First-principles data

At the RPBE ΔSCF on r2SCAN+rVV10 geometries level, a surface Mo atom (bonded to 10 Mo, and to 2 C and N of the adsorbate; level with the adsorbate-free surface's top heavy atom) beside intact adsorbed imidazole on pristine Mo(110) (surface coverage 0.89 nm⁻²) (remark: its lab check passed, but had no case like this) shows a Mo 3d5/2 core-level binding energy relative to EF (calibrated against one experimental peak) of 227.66 eV and a Mo 3d5/2 relative binding energy (substrate line set to zero) of -0.23 eV.